Calculated properties

Calculations on BaSO3 (No. 11) (at the lattice parameters of BaSeO3) with HSE06 hybrid DFT yield a calculated smallest direct gap of 5.931 eV.
Calculations on RbCa2Cl5 (Immm) (+1.2% shear strain between [010] and [100]) with DD-r²SCANH+SOC yield a calculated smallest direct gap of 8.069 eV.